DFT results

A surface Rh atom (bonded to 9 Rh, and to Zn of the adsorbate; level with the adsorbate-free surface's top heavy atom; one of 3 alike) beside reacted ZnEt2 (split into C2H5Zn (on Rh) and C2H5 (on Rh)) on clean Rh(111) (areal coverage of 1.01 per square nanometer) was studied in PBEsol ΔSCF on r²SCAN+rVV10 geometries (remark: its lab check passed, but had no case like this; other products may be lower), where its binding energy of the Rh 3d5/2 photoemission line (zero at the Fermi level, calibrated using one measured line) equals 306.80 eV and its EB(Rh 3d5/2) − EB(substrate Rh 3d5/2) equals -0.41 eV.